DFT results

Pb₂Ti₃O₈ (C2/m) / GGA-PBEsol / bulk modulus B: 95 GPa